DFT results

Compound	Space group	Method	Electron density-of-states effective mass [m_e]	N_C (300 K) [per cm³]	Energy separation between the two lowest conduction bands [eV]	Effective mass (holes) [m_e]	m*_DOS,h [m_e]	Effective density of states in the valence band at room temperature [per cm³]
TlHg3F7	C2/m, No. 12	r2SCAN meta-GGA	3.1	1.4e+20	1.57	2.8	3.0	1.3e+20